{"formula": "gas-phase abstraction Ru(CH2CHCHCH2)(PhEt) + H → Ru(cyclo[C(CHCH3)CHCHCHCHCH])(CH2CHCHCH2) + H2", "case": "PhEt: ethylbenzene", "xc": "transition-state theory with Eckart tunneling on r2SCAN-D4//ωB97X-D3(BJ)", "remark": "not checked against measurements", "log10(k_∞/cm³ molecule⁻¹ s⁻¹) at 100 °C": -9.8, "log10(k_∞/cm³ molecule⁻¹ s⁻¹) at 200 °C": -10.0, "log10(k_∞/cm³ molecule⁻¹ s⁻¹) at 300 °C": -10.1, "log10(k_∞/cm³ molecule⁻¹ s⁻¹) at 400 °C": -10.1}